gaseous LaCl2Br⁻, doublet, anion of: bromodichlorolanthanum by ωB97X-D3(BJ) -> La-Cl distance (center to ligand) 2.668 Å, La-Br distance 2.818 Å, smallest Br-La-Cl angle 117 degrees, largest Br-La-Cl angle 118 degrees, Cl-La-Cl angle 116 degrees